First-principles data

formula  symmetry  system  method  result
Ta3S4  P6_3/m  -  r2SCAN+rVV10  density 8.41 g/cc; formation energy with respect to competing phases 31 meV atom⁻¹; energy of cohesion 6.49 eV/atom; electronic DOS g(E_F) 0.42 per eV per atom
Mn3FeGe2  Amm2  treated as non-magnetic  r2SCAN+rVV10  density 8.70 g/cc; energy of cohesion 3.47 eV/atom; electronic DOS g(E_F) 1.278 per eV per atom
TiRhZn  P-3m1  -  r2SCAN  density 8.43 g/cc; formation energy with respect to competing phases 80 meV atom⁻¹; energy of cohesion 4.45 eV/atom; electronic DOS g(E_F) 0.39 per eV per atom
La2Ni21B6  Fm-3m  -  r2SCAN  density 8.60 g/cc; energy of cohesion 5.16 eV/atom; electronic DOS g(E_F) 0.542 per eV per atom
Sc16Co24Ir7As  C2/m  -  r2SCAN  density 8.54 g/cc; formation energy with respect to competing phases 46 meV atom⁻¹; energy of cohesion 5.29 eV/atom; electronic DOS g(E_F) 0.59 per eV per atom
Ti2B3  Cmcm  -  r2SCAN  density 4.56 g/cc; formation energy with respect to competing phases 1 meV atom⁻¹; energy of cohesion 6.62 eV/atom; electronic DOS g(E_F) 0.27 per eV per atom
VW7(P2O7)8  P-1  -  r2SCAN+U  density 4.38 g/cc; formation energy with respect to competing phases 3 meV atom⁻¹
Ca4Bi2O  I4/mmm  -  r2SCAN+rVV10  density 5.40 g/cc; formation energy with respect to competing phases -65 meV atom⁻¹; energy of cohesion 4.16 eV/atom
Li8As2Se  R-3m  -  r2SCAN+rVV10  density 2.61 g/cc; formation energy with respect to competing phases 9 meV atom⁻¹; energy of cohesion 2.95 eV/atom
HgCd4Te5  R3m  -  r2SCAN+rVV10  density 6.16 g/cc; formation energy with respect to competing phases 1 meV atom⁻¹; energy of cohesion 2.29 eV/atom
SnGe3O8  Immm  -  r2SCAN  density 6.42 g/cc; formation energy with respect to competing phases 42 meV atom⁻¹; energy of cohesion 4.92 eV/atom
Al8Ge  I4/mmm  -  revTPSS  density 3.28 g/cc; electronic DOS g(E_F) 0.40 per eV per atom